{"formula": "bare AlN(10-10) surface", "case": "surface Al atom (bonded to 3 N, and to C of the adsorbate; level with the adsorbate-free surface's top heavy atom; one of 2 alike) beside adsorbed HfCp(NMe2)3 (with a ligand detached from its metal), areal coverage of 0.59 per square nanometer", "xc": "r2SCAN ΔSCF on r2SCAN+rVV10 geometries", "remark": "its lab check passed, but had no case like this; partly dissociated, with a bond stretched by over 18%; at best metastable, as a reacted form is lower", "Al 2p3/2 chemical shift referenced to the substrate's own Al 2p3/2 line [eV]": 0.14, "initial-state contribution to the substrate-referenced aluminum 2p3/2 binding-energy shift [eV]": 0.23, "Al 2p3/2 XPS shift due to final-state effects, measured from the substrate's own peak [eV]": -0.09}
{"formula": "bare amorphous Al2O3", "case": "surface Al atom (bonded to 5 O; 2.4 Å below the adsorbate-free surface's top heavy atom) beside intact adsorbed acetic acid, coverage 0.90 per nm²", "xc": "r2SCAN ΔSCF on r2SCAN+rVV10 geometries", "remark": "one small patch, and a learned potential made the glass; at best metastable, as a reacted form is lower", "Al 2p3/2 chemical shift referenced to the substrate's own Al 2p3/2 line [eV]": 0.18, "initial-state contribution to the substrate-referenced aluminum 2p3/2 binding-energy shift [eV]": 0.04, "Al 2p3/2 XPS shift due to final-state effects, measured from the substrate's own peak [eV]": 0.14}